Simulation summary

compound & space group & system & method & remark & result \\
\hline
trigonal TiRu₃Al₂ & P3̄m1 & - & DFT (PBEsol) & - & lowest optical phonon at the zone centre (negative if imaginary) 175.6 cm⁻¹ \\
orthorhombic Ti₂Br₅I & Amm2 & - & HSE06+D3(BJ) & - & calculated band gap 1.5 eV \\
VW3Rh8 & C2/m & - & PET-MAD-S 1.6 (machine-learned potential) & - & transverse speed of sound in a polycrystal 2.617 km/s; elastic Debye temperature 359.7 K \\
Ba3NiO4 & R-3c & Cr substituting for Ni, 1 in 4 & r2SCAN meta-GGA & doubtful: two programs disagree under PBEsol & substitution energy -1.3 eV \\
triclinic ZnIn₂VO₆ & P1 & substitutional F on the O site (F_O) (site 3 of 6), 1 out of 18 & HSE06 hybrid DFT & - & substitution energy -1.2 eV \\
tetragonal Hf₂Ge & I4/mcm & substitutional Sb on the Ge site (Sb_Ge), 1 out of 8 & SG4 & - & density of states within about 0.4 eV of the Fermi level 0.424 states/eV per atom \\
Rh2Te & P31m & neutral Te vacancy (site 1 of 2), 27-atom cell & r2SCAN meta-GGA & - & density of states within about 0.4 eV of the Fermi level 0.948 states/eV per atom \\
U3Fe2NiAl3 & P-62m & Zn substituting for Al, 1 in 9 & MACE-MPA-0 (machine-learned potential) & - & substitution energy 0.1 eV \\
orthorhombic AuAl & Pnma & substitutional Ga on the Au site (Ga_Au), 6.25% Ga substitution & MS0 & doubtful: the cells may differ in a second way, such as a distortion that only some of them made, so their differences needn't come from the stated change & density of states within about 0.4 eV of the Fermi level 0.215 states/eV per atom \\
monoclinic Cu₅AgO₂ & Cm & - & BEEF-vdW & doubtful: the cell and its end members may not have kept one structure & energy of mixing from Ag3O and Cu3O in the P-31m structure 7.712 meV/atom \\
tetragonal CuGa₂AsTe₂ & I4̄m2 & (100) surface plane, 8.3 Å thick & r2SCAN meta-GGA & - & electron affinity 4.0 eV \\
InGaSe2 & Pmm2 & Pb substituting for Ga (site 2 of 2), 1 in 8 & r2SCAN+rVV10 & - & calculated gap between filled and empty levels 0.000 eV \\
monoclinic In₇GaSe₅S₃ & Pm & isolated sheet, 1 monolayer & rVV10 & doubtful & electron affinity 4.7 eV \\
tetragonal Sc₄TiSb₅ & I4/mmm & - & PET-OMat-S (machine-learned potential) & - & shear modulus (Hill average) 32.56 GPa; Young's modulus (Hill average) 84.03 GPa; elastic constant C11 108.3 GPa; elastic constant C12 70.72 GPa; elastic constant C13 21.20 GPa; elastic constant C33 159.0 GPa \\
rhombohedral CsRhSe₂ & R3̄m & - & r2SCAN meta-GGA & - & volume 26 Å³/atom \\
tetragonal Co₃Cu & P4/mmm & (110) surface plane, 8.7 Å thick & DFT-LDA & - & density of states within about 0.2 eV of the Fermi level 1.231 states/eV per atom; spin polarisation near the Fermi level -74.72 %; largest spin moment on one atom 1.719 μB \\
monoclinic Ti₉Al₄Ga₂ & Cm & - & PET-OMat-S (machine-learned potential) & - & volume 16 Å³/atom \\
tetragonal RuCoCu₂ & P4/mmm & substitutional Ag on the Ru site (Ag_Ru), 1 out of 9 & r2SCAN meta-GGA & - & lattice constant a 2.530 Å; lattice constant c 7.634 Å; mean distance from the doped site to its 12 nearest neighbours 2.660 Å; change in volume per atom 0.595 % \\
orthorhombic SrO₃ & Aea2 & (100) surface plane, 17.6 Å thick & HSE06 hybrid DFT & - & ionization energy 5.2 eV \\
LuFe₄Ge₂ & - & (100)-oriented film, thickness ≈ 10 Å, Pb substituted for the outermost Ge & DFT (PBEsol) & - & work function 4.2 eV \\
tetragonal Al₂GeTe & I4̄2d & (110) surface plane, 10.5 Å thick & HSE06 hybrid DFT & - & mean distance to the nearest neighbour 2.511 Å; distance between the film's outermost nuclei 9.277 Å; shortest distance between two atoms 2.436 Å \\
tetragonal CaZn₄Si₃ & P4/mmm & - & HSE06 hybrid DFT & - & density of states within about 0.4 eV of the Fermi level 0.148 states/eV per atom; shear modulus (Hill average) 41.61 GPa; Young's modulus (Hill average) 105.2 GPa; elastic constant C11 117.8 GPa; elastic constant C12 49.54 GPa; elastic constant C13 50.44 GPa \\
AuAlS2 & P2/c & (110) surface, 12.6 Å film & DFT (PBEsol) & - & calculated band gap 0.8 eV \\
tetragonal Sc₅MnCu₄ & P4/mmm & (110) surface plane, 6.7 Å thick & DFT-LDA & - & density of states within about 0.2 eV of the Fermi level 1.142 states/eV per atom; largest spin moment on one atom 3.685 μB \\
orthorhombic WRh₃ & Pmmn & (100) surface plane, 8.6 Å thick & HSE06 hybrid DFT & - & density of states within about 0.2 eV of the Fermi level 0.753 states/eV per atom \\
β′-Mg₉Si₅ & - & - & SevenNet-l3i5 (machine-learned potential) & - & formation energy 0.0 eV/atom \\
monoclinic CaY₂HfP₄ & P2/m & substitutional Nb on the Hf site (Nb_Hf), 1 out of 4 & HSE06 hybrid DFT & - & substitution energy 1.8 eV \\
rhombohedral Sc₃InS₆ & R3 & - & MACE-MPA-0 (machine-learned potential) & - & formation energy -1.5 eV/atom \\
tetragonal Hf₂MnRh & P4/mmm & - & DFT (PBEsol) & - & lowest optical phonon at the zone centre (negative if imaginary) 84.33 cm⁻¹ \\
tetragonal YZrAs & I4/mmm & - & PET-OMAD-S (machine-learned potential) & - & lowest optical phonon at the zone centre (negative if imaginary) 107.4 cm⁻¹ \\
Rh3Pd & P4/mmm & Ir substituting for Rh (next to 12 Rh), 1 in 24 & DFT (PBEsol) & - & density of states within about 0.4 eV of the Fermi level 1.421 states/eV per atom \\
tetragonal Ti₂PdNi₂ & P4/mbm & - & MACE-MPA-0 (machine-learned potential) & - & lowest optical phonon at the zone centre (negative if imaginary) 80.38 cm⁻¹ \\